Relaxed structures from a DFT study of anatase TiO2 with 1 Dy for Ti and 1 interstitial H in 16 formula units; lowest arrangement found, stress-free

They can include metastable forms, forms that only their symmetry keeps from distorting, and reference structures, such as a clean host or a free molecule. Many lattices were held, and may come from another functional. Learned potentials proposed many of the starting structures, and made any amorphous part.

A crystal, started in the anatase structure (1 Dy, 1 H, 32 O and 15 Ti atoms), loosely relaxed in PBEsol with the lattice free:
49
Lattice="7.5857 -0.0002 0.0135 -0.0002 7.6324 0.001 0.0164 0.0011 9.6853" pbc="T T T"
Ti 0.049 3.827 0.004
Ti 3.792 3.809 0.027
Ti 0.049 7.608 0.004
Ti 3.792 7.626 0.028
O 0.032 1.901 0.315
O 3.752 1.901 0.354
O 0.024 5.718 0.4
O 3.788 5.717 0.4
O 3.769 3.829 1.969
O 7.584 3.831 1.968
O 3.771 7.605 1.97
O 7.582 7.603 1.968
Ti 3.656 1.901 2.322
Ti 7.489 1.901 2.303
Ti 3.762 5.717 2.394
Ti 7.589 5.717 2.404
O 1.864 1.895 2.623
O 5.673 1.899 2.606
O 1.884 5.717 2.824
O 5.681 5.716 2.87
O 0.104 1.91 4.227
O 3.619 1.909 4.259
O 3.767 5.72 4.385
O 7.582 5.719 4.412
Ti 1.855 1.902 4.788
Dy 5.652 1.903 4.83
Ti 1.893 5.718 4.836
Ti 5.681 5.719 4.809
O 1.876 3.82 5.263
O 1.875 7.619 5.263
O 5.632 3.974 5.458
O 5.633 7.464 5.458
O 1.831 1.903 6.798
O 1.975 5.72 6.831
O 6.031 1.903 7.117
Ti 1.905 3.811 7.237
O 5.726 5.719 7.169
Ti 1.904 7.627 7.238
H 7 1.903 7.309
Ti 5.67 3.933 7.405
Ti 5.669 7.504 7.406
O 3.817 0.108 7.682
O 3.817 3.698 7.682
O 0.048 3.829 7.696
O 0.048 7.609 7.697
O 1.932 3.854 9.248
O 1.931 7.584 9.248
O 5.709 3.84 9.345
O 5.709 7.597 9.345

A crystal, started in the anatase structure (1 Dy, 1 H, 32 O and 15 Ti atoms), loosely relaxed in PBEsol with the lattice free:
49
Lattice="7.632 0 -0.0015 0 7.5832 0.0344 -0.0016 0.0421 9.6899" pbc="T T T"
H 1.911 1.293 0.037
Ti 3.942 7.557 0.158
Ti 7.511 7.556 0.158
O 3.826 1.935 0.434
O 7.627 1.935 0.434
O 0.105 5.702 0.432
O 3.715 5.703 0.432
O 3.863 3.811 1.991
O 7.59 3.811 1.99
O 3.847 0.01 2.064
O 7.606 0.01 2.063
Ti 3.835 1.928 2.433
Ti 7.62 1.928 2.432
Ti -0.001 5.668 2.457
Ti 3.822 5.67 2.457
O 1.911 1.95 2.748
O 5.727 1.922 2.829
O 1.911 5.665 2.784
O 5.727 5.687 2.829
O 3.839 1.923 4.384
O 7.616 1.927 4.383
O 3.842 5.698 4.398
O 7.613 5.695 4.396
Ti 1.911 2.011 4.729
Ti 1.91 5.766 4.746
Ti 5.727 1.935 4.817
Ti 5.727 5.693 4.826
O 1.914 7.593 5.05
O 1.92 3.81 5.059
O 5.726 3.81 5.253
O 5.729 7.605 5.311
O 1.9 2.041 6.672
O 1.897 5.559 6.675
O 5.724 1.921 6.825
O 5.725 5.69 6.818
Ti 1.911 3.799 7.215
Ti 5.726 3.821 7.267
Dy 1.909 7.587 7.275
Ti 5.726 7.605 7.25
O 3.824 3.808 7.692
O 7.624 3.805 7.694
O 3.981 7.549 7.901
O 7.469 7.55 7.901
O 1.909 3.781 9.23
O 5.724 3.897 9.26
O 1.909 0.367 9.529
O 5.725 0.09 9.576
Ti 0.001 3.832 9.669
Ti 3.814 3.832 9.669

A crystal, started in the anatase structure (DyTi15HO32), relaxed in PBEsol with the lattice free:
{"group": "Pm", "cell": {"a": 7.591, "b": 7.58, "c": 9.739, "beta": 90.42}, "sites": [["Dy", "1a", 0.5024, 0, 0.0001], ["H", "1b", 0.3105, 0.5, 0.2437], ["O", "1a", 0, 0, 0.7734], ["O", "1a", 0.2331, 0, 0.9409], ["O", "1a", 0.2459, 0, 0.5382], ["O", "1a", 0.501, 0, 0.77], ["O", "1a", 0.5053, 0, 0.2324], ["O", "1a", 0.7547, 0, 0.5349], ["O", "1a", 0.7687, 0, 0.9358], ["O", "1a", 0.9854, 0, 0.2026], ["O", "1b", 0.0038, 0.5, 0.7929], ["O", "1b", 0.0205, 0.5, 0.2057], ["O", "1b", 0.2497, 0.5, 0.5407], ["O", "1b", 0.2533, 0.5, 0.9536], ["O", "1b", 0.4402, 0.5, 0.2391], ["O", "1b", 0.5025, 0.5, 0.7962], ["O", "1b", 0.755, 0.5, 0.544], ["O", "1b", 0.757, 0.5, 0.9528], ["O", "2c", 0.0008, 0.2519, 0.4554], ["O", "2c", 0.0024, 0.2509, 0.0449], ["O", "2c", 0.2466, 0.2353, 0.2963], ["O", "2c", 0.2503, 0.2529, 0.7027], ["O", "2c", 0.5019, 0.2511, 0.4636], ["O", "2c", 0.5183, 0.2744, 0.0669], ["O", "2c", 0.7508, 0.2687, 0.2957], ["O", "2c", 0.7526, 0.253, 0.7027], ["Ti", "1a", 0.2359, 0, 0.7415], ["Ti", "1a", 0.7397, 0, 0.7386], ["Ti", "1a", 0.9995, 0, 0.9942], ["Ti", "1b", 0.003, 0.5, 0.9989], ["Ti", "1b", 0.2503, 0.5, 0.7466], ["Ti", "1b", 0.5018, 0.5, 0.9944], ["Ti", "1b", 0.7554, 0.5, 0.7493], ["Ti", "2c", 0.0037, 0.2481, 0.2492], ["Ti", "2c", 0.2492, 0.2491, 0.501], ["Ti", "2c", 0.5071, 0.2419, 0.2655], ["Ti", "2c", 0.7562, 0.2524, 0.5023]]}

A crystal, started in the anatase structure (DyTi15HO32), relaxed in r2SCAN+rVV10 with the lattice free:
{"group": "Pm", "cell": {"a": 7.599, "b": 7.589, "c": 9.723, "beta": 90.38}, "sites": [["Dy", "1a", 0.5014, 0, 0.0001], ["H", "1b", 0.3151, 0.5, 0.2462], ["O", "1a", 0.2323, 0, 0.9412], ["O", "1a", 0.2446, 0, 0.5379], ["O", "1a", 0.5006, 0, 0.7688], ["O", "1a", 0.509, 0, 0.233], ["O", "1a", 0.7557, 0, 0.5344], ["O", "1a", 0.7678, 0, 0.9362], ["O", "1a", 0.9837, 0, 0.2031], ["O", "1a", 0.9996, 0, 0.7733], ["O", "1b", 0.0035, 0.5, 0.7921], ["O", "1b", 0.021, 0.5, 0.2058], ["O", "1b", 0.2504, 0.5, 0.5398], ["O", "1b", 0.2528, 0.5, 0.9534], ["O", "1b", 0.443, 0.5, 0.2434], ["O", "1b", 0.5024, 0.5, 0.7952], ["O", "1b", 0.7542, 0.5, 0.5437], ["O", "1b", 0.7568, 0.5, 0.953], ["O", "2c", 0.0009, 0.2525, 0.4556], ["O", "2c", 0.0019, 0.2509, 0.0444], ["O", "2c", 0.2468, 0.234, 0.2956], ["O", "2c", 0.2497, 0.2529, 0.7028], ["O", "2c", 0.5019, 0.2493, 0.4642], ["O", "2c", 0.5154, 0.2751, 0.0666], ["O", "2c", 0.7508, 0.2704, 0.2953], ["O", "2c", 0.7528, 0.2529, 0.703], ["Ti", "1a", 0.2361, 0, 0.7415], ["Ti", "1a", 0.7399, 0, 0.7385], ["Ti", "1a", 0.9986, 0, 0.9938], ["Ti", "1b", 0.0035, 0.5, 0.9991], ["Ti", "1b", 0.2496, 0.5, 0.7462], ["Ti", "1b", 0.5021, 0.5, 0.9933], ["Ti", "1b", 0.7554, 0.5, 0.7491], ["Ti", "2c", 0.0037, 0.248, 0.2489], ["Ti", "2c", 0.2494, 0.2489, 0.5008], ["Ti", "2c", 0.5076, 0.2417, 0.2657], ["Ti", "2c", 0.7566, 0.2525, 0.5022]]}

A crystal, started in the anatase structure (1 Dy, 1 H, 32 O and 15 Ti atoms), relaxed in LDA with the lattice free:
49
Lattice="7.5184 0.0013 -0.0266 0.0012 7.5176 -0.0113 -0.0334 -0.0145 9.6583" pbc="T T T"
Dy 3.784 0.001 -0.007
O 0.01 1.871 0.423
O 0.017 5.616 0.434
O 3.932 2.055 0.629
O 3.919 5.46 0.631
O 7.386 7.513 1.923
O 0.195 3.746 1.986
O 3.799 0 2.242
O 3.243 3.755 2.235
H 2.251 3.756 2.272
Ti 0.007 1.854 2.408
Ti 0.004 5.648 2.395
Ti 3.787 1.827 2.543
Ti 3.782 5.694 2.538
O 5.636 2.041 2.835
O 5.634 5.468 2.826
O 1.845 5.765 2.847
O 1.846 1.743 2.854
O -0.009 1.887 4.399
O -0.011 5.627 4.392
O 3.756 1.908 4.463
O 3.755 5.612 4.459
Ti 1.855 1.874 4.833
Ti 5.662 1.901 4.829
Ti 1.851 5.643 4.824
Ti 5.663 5.619 4.819
O 5.651 0 5.142
O 1.836 0 5.195
O 1.849 3.759 5.209
O 5.665 3.759 5.233
O 1.878 1.906 6.783
O 5.627 1.906 6.771
O 1.85 5.622 6.775
O 5.651 5.622 6.759
Ti 5.573 0 7.116
Ti 1.792 0 7.158
Ti 1.866 3.759 7.202
Ti 5.654 3.761 7.215
O 3.74 0.036 7.426
O -0.021 0.084 7.489
O 0.007 3.76 7.657
O 3.756 3.781 7.673
O 5.749 7.391 9.006
O 1.729 7.407 9.073
O 1.88 3.729 9.203
O 5.661 3.739 9.185
Ti 7.484 -0.012 9.566
Ti -0.005 3.745 9.642
Ti 3.746 3.747 9.603
